Calculated properties

## C1 Ge4 Si1 Sn4 (space group P1, triclinic), +0.5% (001) biaxial strain
HSE06 results
theoretical smallest direct gap: 0.342 eV

## Sb₂S₃ (antimony(III) sulfide) (space group R-3c, rhombohedral), P = 1 GPa
HSE06 results
theoretical smallest direct gap: 1.679 eV
median optical transition energy E_med: 4.567 eV
experiment: Sb2S3 (Pnma) at ambient pressure: smallest direct gap = 1.72 eV (single crystal, direct, optical absorption)

## Fe-Co-Ni compound FeCoNi₃ (space group R3m, rhombohedral)
PET-OMat-S (machine-learned potential) results
Voigt–Reuss–Hill shear modulus: 88.91 GPa
isotropic Young's modulus in the Voigt–Reuss–Hill (VRH) scheme: 227.7 GPa
elastic stiffness c11: 316.5 GPa
elastic stiffness c12: 122.3 GPa
elastic stiffness c13: 79.44 GPa
elastic stiffness c33: 359.2 GPa

## Nb-Pt compound Nb₂Pt₃ (space group Immm, orthorhombic)
LDA results
remark: doubtful: it includes the strain energy of another functional's geometry
E_f: -0.69 eV per atom

## C1 Na1 O5 Pu1 (space group P6₃/mmc, hexagonal), +3.6% biaxial (11-20) strain at constant perpendicular cell length
PBEsol results
net magnetic moment μ: 0.38 μ_B/atom

## NiPbH6 (space group R-3m), -1.2% biaxial strain in the (10-10) plane
HSE06+BSE results
refractive index at 589 nm including excitonic effects: 3.374

## Cr-Fe compound CrFe₃ (space group Pmmn, orthorhombic)
MACE-MPA-0 (machine-learned potential) results
V/N: 10.8 Å³ per atom

## Nb2MoN3 (space group I4/mmm)
PET-OMat-S (machine-learned potential) results
elastic stiffness c11: 345.7 GPa
elastic stiffness c12: 329.9 GPa
elastic stiffness c13: 161.5 GPa
elastic stiffness c33: 336.7 GPa
elastic stiffness c44: -0.61 GPa

## Ru6Al5Ga3 (space group Pm), on the lattice of Co6Al5Ga3
PBEsol results
DOS within ~0.4 eV of EF: 0.457 states/eV per atom

## C1 Hf1 N1 Ti1 (space group R3m, rhombohedral)
HSE06 results
theoretical energy band gap: 0.00 eV

## Pb4GeS4Se (space group R3m)
N12 results
V/N: 25.5 Å³ per atom

## As2 C2 F12 N2 Te4 (space group P2₁/c, monoclinic), P = 2 GPa
r²SCAN+D3(BJ) results
lattice parameter a: 6.247 angstrom
lattice parameter b: 10.14 angstrom
cell length c: 12.59 angstrom
density: 4.234 g/cm^3
mean nearest-neighbour distance: 1.799 angstrom
min. C–1NN distance: 1.155 angstrom